When Al2GaInN4 [P-42m, no. 111] (+1% biaxial strain in the (001) plane) is calculated with GGA-PBEsol, the calculated smallest direct gap is 1.879 eV.
We ran HSE06+D3(BJ) on NS3Zn [C2/m, no. 12] (remark: doubtful) and found that its calculated smallest direct gap is 0.968 eV.